Simulation summary

gas-phase reaction InI2⁻ → InI + I⁻ by ωB97M-V//ωB97X-D3(BJ) (remark: not checked against measurements) → ΔE_diss(0 K) 1.30 eV
rearranged form of bare β-Si3N4(0001), recoil ejection of N from the surface, momentum imparted along the outward normal to the topmost atom, N, held to the surface by 2 N-Si bonds, 1.50 nm² surface cell at 0 K by PBEsol on r2SCAN geometries (remark: not checked against measurements) → energy cost of removing a neutral nitrogen atom with all atomic positions fixed 8.00 eV
wurtzite AlN with B on 8.33% of the cation sites and Lu on 8.33% of the cation sites, stress-free, one quasi-random Al40B4Lu4N48 cell by DFT-LDA (remark: the same calculation in r2SCAN+rVV10 missed its lab check) → thickness-extensional coupling factor squared, k_t² 8.8 %
formation of W((CH3)3CN)* and (CH3)3CN* from W((CH3)3CN)2* on the W(110) slab by rev-vdW-DF2 (remark: this method puts whole depositions too far uphill; a bond is so stretched that an adsorbate may be little more than its pieces; a ligand is bound by another atom than usual) → reaction energy with each species adsorbed separately -0.59 eV
HCHO adsorbed on Cu(111) by r2SCAN+rVV10//rev-vdW-DF2 (remark: the same calculation in rev-vdW-DF2 missed its lab check) → adsorption energy (negative values indicate binding) -0.60 eV, formation energy relative to CH4(g), H2O(g) and H2(g) 2.01 eV
one H trapped in an O vacancy in amorphous InGaZnO4, charge +1, H coordinated to Ga at 1.60 Å, nearest-neighbour O of H at 2.71 Å by r2SCAN meta-GGA (remark: a learned potential made the glass; this method's wavenumbers just missed their lab check) → ω_max of H (harmonic) 1746 cm-1, Bader atomic charge of H -0.44 e
α-alumina, Ga incorporated on the Al sublattice, charge +1, spin 1/2, about C1 symmetry, nucleus: Al with 6 O at 1.85 to 1.97 Å, 3.33 Å from the atom with the most spin by DD-PBE0 on HSE06 geometries (remark: the isotropic part lacks core polarization) → a_iso(²⁷Al) -8.75 MHz, b(²⁷Al) = (A∥ − A_iso)/2 0.59 MHz
Cl adatom on Si-terminated tetragonal WSi2(112) by RPBE//rev-vdW-DF2 (remark: the same calculation in rev-vdW-DF2 missed its lab check) → adsorption energy (negative values indicate binding) -3.49 eV, formation energy referenced to gas-phase HCl and H2 -1.29 eV
NH3* + Cl* → NH2* + HCl* on the Mo/N-terminated β-Mo2N(001) surface by RPBE//rev-vdW-DF2 (remark: the program warned about an electronic state) → activation energy relative to the separately adsorbed reactants 1.76 eV
substrate-free ZrO2 film 5 cation layers thick, cut parallel to the (-111) plane of the monoclinic P21/c crystal, added O coverage of 1 per 44 Å² on each face, bound as peroxide by one-shot HSE06 on r2SCAN+rVV10 orbitals and geometries (remark: not checked against measurements) → surface formation energy (mean of both faces, relative to the crystal and free O2 at 0 K) 1.16 J m-2, energy with respect to the bulk monoclinic (P21/c) phase and isolated O2 at 0 K 321.0 meV per cation, reaction energy per O added to the bare film as a peroxide from O2 (negative if favourable) 0.320 eV, IP − IP_bare (each from the bulk valence band edge and averaged over both faces) 0.21 eV
substrate-free film of 5 cation planes cut parallel to (110) from a halite-type ZnO crystal (Fm-3m), clean surface by r2SCAN+rVV10 (remark: not checked against measurements) → average cation Bader charge in cation layer 1 from the surface (averaged over both surfaces) 1.23 e, average cation Bader charge in cation layer 2 from the surface (averaged over both surfaces) 1.30 e, average cation Bader charge in cation layer 3 from the surface (averaged over both surfaces) 1.33 e
O vacancy near the interface in HfO2/SiO2/Si(001), Si(001)/a-SiO2, lower interface (#4), 0.9 Å into the SiO2, bonded to 2 Si by r2SCAN meta-GGA (remark: one site in one model; a metastable level in HSE06; not converged with the cell's size; the same calculation in HSE06 missed its lab check) → (+2/+1) charge transition level above the Si VBM 0.01 eV
wurtzite GaN with 50% Sc on the cation sublattice, (0001)-oriented film at -2% biaxial strain, single Ga24Sc24N48 special quasirandom structure, lowest unconstrained polarization-switching path found for 48 formula units by HSE06 on r2SCAN+rVV10 geometries → computed bandgap energy (at the transition state) 3.63 eV
trigonal ditantalum nitride [P-31m], diffusion of interstitial Ru by r2SCAN meta-GGA (remark: not checked against measurements; a lower, disordered structure isn't counted) → migration energy in the (001) plane 0.70 eV, Em (3D) 1.46 eV, solution energy at the highest saddle point, relative to bulk Ru 7.42 eV
β-Ga2O3 [C2/m], Te on O's site, on the O site with 3 Ga neighbours at a mean 1.91 Å, net spin 0 μB at charge +4 and 1 μB at charge +3 by HSE06 hybrid DFT (remark: the same atoms are lower as another defect; a lower electronic state was found; one charge is never the lowest (negative U); one vibration describes it poorly; from an extrapolated curve; such barriers missed their lab check, and real ones can be far lower) → classical e⁻ capture barrier (CCD curve crossing, q_initial = +4) 0.03 eV, activation barrier for capture of an electron at charge +4, Marcus model 0.02 eV
decomposition of adsorbed BC to B and C adatoms on the Ru(10-15) facet by harmonic transition-state theory on rev-vdW-DF2 (remark: this method missed its lab check on barriers) → decadic logarithm of the forward rate coefficient in s⁻¹ at 200 °C 1.5, decadic logarithm of the forward rate coefficient in s⁻¹ at 300 °C 3.5, decadic logarithm of the forward rate coefficient in s⁻¹ at 400 °C 4.9, log10 of the reverse reaction rate per site in s⁻¹ at unit coverages and 300 °C 2.1
bare NiAl(110), C atom (in C5CrO5; bonded to O and Cr; one of 4 alike) of reacted Cr(CO)6 (split into C5CrO5 (on Al and Ni) and CO (on Ni)), coverage 1.08 per nm² by PBEsol ΔSCF on r2SCAN+rVV10 geometries (remark: not checked against measurements; other products may be lower) → C 1s core-electron binding energy shift (ΔCEBE) from the C with bonded neighbours O and Cr in Cr(CO)6 vapour, once the pre-adsorption work function is added to the surface value -2.99 eV
tetragonal HfO2:Si,Ti (P42/nmc, 3.12% Si and 3.12% Ti relative to all cations), zero external stress, random alloy modelled by one Hf30SiTiO64 SQS by GGA-PBEsol (remark: not checked against measurements; the tetragonal cell is distorted, and is tetragonal only on average) → average high-frequency dielectric constant ε∞ 5.15
C [Fd-3m], Gd on C's site by r2SCAN meta-GGA → gadolinium Bader net charge at a total defect charge of +2 1.57 e, gadolinium Bader net charge at a total defect charge of 0 1.51 e, gadolinium Bader net charge at a total defect charge of -1 1.43 e
cubic gallium phosphide [F-43m], antimony replacing gallium at the intrinsic stacking fault on the (111) plane, charge q = 0, vs. the same site in the bulk crystal by r2SCAN (VASP) (remark: not checked against measurements) → site energy at 0.4 Å from the fault center toward the cation face (hexagonal stacking) -0.281 eV, relative defect energy ΔE at a hexagonal (h) site 2.8 Å from the fault mid-plane towards the anion-polar face -0.043 eV, relative energy of the site with local cubic stacking 3.6 Å from the fault midplane on the cation-face side -0.196 eV, site energy at 5.9 Å from the fault center toward the anion face (cubic stacking) 0.020 eV, relative energy of the site with local cubic stacking 9.9 Å from the fault midplane on the cation-face side -0.005 eV
bare Si(100), with buckled dimers (p(2×2)), C atom (bonded to O, and to Si of the surface) of intact adsorbed CO, coverage 0.85 per nm² by r2SCAN ΔSCF on r2SCAN+rVV10 geometries (remark: not checked against measurements; less sure, as electrons probably drifted into a level that the hole pulls down) → chemical shift ΔEb of the carbon 1s binding energy relative to carbon bonded to oxygen in CO vapour -4.54 eV, core-hole screening part of the C 1s CLS relative to C bonded to O in an isolated CO molecule -6.26 eV
alpha-germanium, substitutional I by HSE06 hybrid DFT (remark: an unsure finite-size correction; spin-orbit coupling matters here, and is left out; this method missed its lab check) → ε(+/0) − Ev 0.59 eV, Ec − ε(+/0) 0.17 eV
single Fe atom on freestanding 1H-phase MoSe2 monolayer with both Se atoms removed from each of two neighbouring columns, at its energetically most favourable site by r2SCAN+rVV10 → distance from the sheet's mid-plane 1.36 Å, QTAIM charge of Fe 0.48 e, Hirshfeld atomic spin moment, Fe 3.05 μ_B, total magnetic moment 4 μ_B, minimum Fe–Se separation 2.44 Å, minimum Fe–Mo separation 2.49 Å
SiH2I2 + CH3OH → SiH2IOCH3 + HI (gas-phase protonolysis) by transition-state theory with Eckart tunneling on PBE0-D3(BJ)//ωB97X-D3(BJ) (remark: the same calculation in ωB97M-V missed its lab check on rates; a lower saddle may exist) → common logarithm of the high-pressure limiting rate coefficient in cm³ molecule⁻¹ s⁻¹ at 100 °C -21.1, common logarithm of the high-pressure limiting rate coefficient in cm³ molecule⁻¹ s⁻¹ at 200 °C -19.7, common logarithm of the high-pressure limiting rate coefficient in cm³ molecule⁻¹ s⁻¹ at 300 °C -18.8, common logarithm of the high-pressure limiting rate coefficient in cm³ molecule⁻¹ s⁻¹ at 400 °C -18.1